Simulation summary

formula & case & method & remark & reaction energy for infinitely separated reactants and products [eV] \\
\hline
Ge dangling-bond defect of the Ge_2O≡Ge type near the interface of GeO2 on Ge(001) & 0.9 Å into the Ge from interface 1, total charge 0, reaction: Ge• + HF → Ge-F + H & r²SCAN+rVV10 & one path at one site in one model; an end point may not be fully relaxed; not checked against measurements & 1.21 \\